DD-PBE0 on HSE06 geometries run on diamond cubic silicon (space group Fd-3m), O-In pair (O_i–In_Si), charge 0, spin 1/2, about Cs symmetry, nucleus: Si with 1 O at 1.64 Å and 3 Si at 2.33 to 2.35 Å, 3.18 Å from the atom with the most spin finished: integrated spin magnetization in the atom's Voronoi volume = 0.011 electrons
HSE06 run on 4H-SiC (space group P63mc), vacancy of C next to a vacancy of Si, 4H polytype, charge -3, spin 1/2, on the hexagonal site of C and the quasi-cubic site of Si, about Cs symmetry, nucleus: Si with 4 C at 1.88 Å, 3.06 Å from the atom with the most spin, mean of 2 alike finished: integrated spin magnetization in the atom's Voronoi volume = 0.019 electrons, atomic s spin population ρs (PAW sphere) = 0.003 electrons, net p-electron spin within the atom's projector augmented-wave sphere = 0.005 electrons, atomic d spin population ρd (PAW sphere) = 0.004 electrons